DFT results

N-doped InSb (F-43m, 9.0×10²⁰ cm⁻³, 6.25% of Sb sites substituted), periodic impurity array (q = 0), undoped r2SCAN+rVV10 latt. params., w/o SOC by r2SCAN (remark: not checked against measurements; the doped cell's gap is inverted; the doped cell is a semimetal) => rms electron–impurity matrix element times supercell volume at momentum transfer 0.96 Å⁻¹, 0.72 eV from the band edge 160 eV Å³
AlP (F-43m) with O on 3.12% of the P sites (7.6×10²⁰ cm⁻³), periodic array of neutral dopants, at the undoped r2SCAN lattice, site symmetry 3m, no spin-orbit coupling by TASK on r²SCAN geometries (remark: not checked against measurements) => rms electron–impurity matrix element times supercell volume at momentum transfer 1.15 Å⁻¹, 0.00 eV from the band edge 85 eV Å³
P6₃mc phase of ZnO with 1.39% of its zinc atoms replaced by manganese (5.9×10²⁰ cm⁻³), neutral dopants in a periodic supercell, undoped r2SCAN lattice parameters, without SOC by TASK on r²SCAN geometries (remark: not checked against measurements) => rms electron–impurity matrix element times supercell volume at momentum transfer 0.40 Å⁻¹, 0.54 eV from the band edge 33 eV Å³
Ta-doped β-Ga2O3 (C2/m, 2.5% of Ga sites substituted, 9.5×10²⁰ cm⁻³), ordered array of neutral impurities, 6 nearest-neighbor O, pure host's r2SCAN lattice, local symmetry Cs, spin-orbit coupling neglected by r2SCAN (remark: not checked against measurements) => rms electron–impurity matrix element times supercell volume at momentum transfer 0.67 Å⁻¹, 1.19 eV from the band edge 14 eV Å³
BP (F-43m) with Ge on 1.56% of the B sites (6.7×10²⁰ cm⁻³), periodic array of neutral dopants, at the undoped r2SCAN lattice, no spin-orbit coupling by TASK on r²SCAN geometries (remark: not checked against measurements) => rms electron–impurity matrix element times supercell volume at momentum transfer 0.69 Å⁻¹, 0.04 eV from the band edge 10 eV Å³
InAlP2:Te (space group P-4m2) with Te substituting 1.56% of P, [Te_P] = 3.4×10²⁰ cm⁻³, atomically ordered alloy, neutral dopants on a regular lattice, r2SCAN cell of the dopant-free crystal, SOC off by TASK on r²SCAN geometries (remark: not checked against measurements) => rms electron–impurity matrix element times supercell volume at momentum transfer 1.11 Å⁻¹, 0.14 eV from the band edge 120 eV Å³
P63mc 4H-SiC with 1.56% substitution of Si by Se (7.6×10²⁰ cm⁻³), neutral dopant in a periodic supercell, quasi-cubic site with 4 C neighbors, undoped r2SCAN lattice parameters, 3m site symmetry, without SOC by HSE06 on r²SCAN geometries (remark: not checked against measurements; another form is close in energy, and other methods may prefer it) => rms electron–impurity matrix element times supercell volume at momentum transfer 1.18 Å⁻¹, 0.00 eV from the band edge 12 eV Å³
anatase TiO2 (I41/amd) doped with Hf on 6.25% of the Ti sites (1.8×10²¹ cm⁻³), neutral dopants in a periodic supercell, undoped r2SCAN lattice parameters, without SOC by TASK on r²SCAN geometries (remark: not checked against measurements) => rms electron–impurity matrix element times supercell volume at momentum transfer 0.66 Å⁻¹, 0.12 eV from the band edge 38 eV Å³